crystal; space group; case; method; computed band gap [eV]
PdPt; P6₃/mmc; at the lattice parameters of PtAu; DFT (LDA); 0.0